DFT results

| Formula | Space group | System | Method | Result |
|---|---|---|---|---|
| NaBiS₂ | I4₁/amd | - | DFT-PBEsol | lowest optical phonon frequency at Γ (imaginary shown as negative) -49.82 cm-1 |
| BePbGe₂P₄ | I4̄ | - | MACE-MPA-0 (machine-learned potential) | lowest optical phonon frequency at Γ (imaginary shown as negative) 46.29 cm-1 |
| CaZnOS | P6₃mc | +0.75% uniaxial strain along [11-20] | DFT-PBEsol | lowest optical phonon frequency at Γ (imaginary shown as negative) 67.44 cm-1; average ε∞ 4.943; static refractive index n(0) averaged over directions 2.223 |
| Ga₂PN | P4/mmm | +1.2% biaxial strain in the (001) plane | DFT (r2SCAN) | lowest optical phonon frequency at Γ (imaginary shown as negative) -267.6 cm-1 |
| BeZn₂S₃ | P3m1 | - | DFT-PBEsol | lowest optical phonon frequency at Γ (imaginary shown as negative) 65.58 cm-1; average ε∞ 5.829; static refractive index n(0) averaged over directions 2.414; birefringence (ne − no) 0.025 |
| Ni3In | P63/mmc | - | PET-OMat-S (machine-learned potential) | lowest optical phonon frequency at Γ (imaginary shown as negative) 79.18 cm-1 |
| TaPt₅ | C2/m | -1.5% biaxial strain in the (001) plane | MACE-MPA-0 (machine-learned potential) | lowest optical phonon frequency at Γ (imaginary shown as negative) 90.12 cm-1 |
| CoGe₂ | Cmce | +1.5% biaxial strain in the (001) plane | DFT (r2SCAN) | lowest optical phonon frequency at Γ (imaginary shown as negative) 113.1 cm-1 |